Formula  Space group  System  Functional  Remark  Result
(110)-oriented Mg₃Gd₂Ni₂ surface  No. 65  11.4-Å-thick slab  HSE06 hybrid DFT  -  density of states within about 0.2 eV of the Fermi energy 0.490 states/eV per atom; electron spin polarization in an energy window around E_F 16.79 %; maximum site-projected spin moment 7.196 μB
(100)-oriented TaZn₈ surface  No. 139  8.2-Å-thick slab  r2SCAN+SOC  doubtful: it includes the strain energy of another functional's geometry  surface energy per unit area 0.97 J/m2
NbMoAl₂  No. 99  -  DFT (PBEsol)  -  transverse elastic wave velocity in the polycrystal 3.279 km s⁻¹; Debye temperature Θ_D from the average sound velocity 433.4 K
(100)-oriented HfTiCu₃ surface  No. 129  6.3-Å-thick slab  MACE-MPA-0 (machine-learned potential)  -  surface energy per unit area 1.85 J/m2
CaSi₃  No. 139  -  r2SCAN meta-GGA  -  density of states within about 0.4 eV of the Fermi energy 0.317 states/eV per atom
Ta₈Pd  -  (100)-oriented film, ca. 10 Å thick, outermost tantalum exchanged for titanium  DFT (PBEsol)  doubtful  magnetization M 0.05 μB per atom
(0001)-oriented RuPt₂Al₄ surface  No. 166  13.7-Å-thick slab  HSE06 hybrid DFT  -  vacuum work function 4.84 eV
(001)-oriented Rh₄Co surface  No. 12  5.6-Å-thick slab  SevenNet-l3i5 (machine-learned potential)  -  surface energy per unit area 1.51 J/m2
HfTi₃CrN₄  No. 8  -  HSE03  -  magnetization M 0.14 μB per atom
Ti₃Pd₃SiGe₂  No. 189  -  PET-MAD-S 1.6 (machine-learned potential)  -  Debye temperature Θ_D from the average sound velocity 417.7 K
ZrTaC₂  No. 156  -  HSE06 hybrid DFT  -  density of states within about 0.4 eV of the Fermi energy 0.210 states/eV per atom
Pb₄Sn₄S₄Te₃Se  No. 8  -  PET-OMat-S (machine-learned potential)  -  B_0 29 GPa
La2AgAuSi2  C2/m  -  PET-OMAD-S (machine-learned potential)  -  ΔH_f -0.75 eV/atom
Ba₂YbTaO₆  No. 139  neutral vacant Ba site (VBa), 30-atom supercell, elemental reference states  r2SCAN meta-GGA  doubtful: the cells may be in different spin or electronic states, so their differences needn't come from the stated change  formation energy 7.37 eV
Hf3Cr2N5  I4/mmm  (110) surface, 8.8 Å film  r2SCAN+rVV10  -  magnetization M 0.64 μB per atom
HfTiSnS₆  No. 156  vanadium-for-Hf substitution, 1 of 4 replaced  rVV10  -  net spin magnetisation per cell 1 μB; maximum site-projected spin moment 1.051 μB